r2SCAN+rVV10 run on Pd adatom on a free-standing 1T-TiS2 monolayer containing a single top-layer S vacancy, adsorbed from above, 47-atom sheet supercell finished: work function on the adatom side of the sheet = 5.78 eV